Pb<sub>3</sub>GeSn<sub>2</sub> (space group P3m1) / SCAN / density of states within about 0.2 eV of the Fermi level: 0.178 states/eV per atom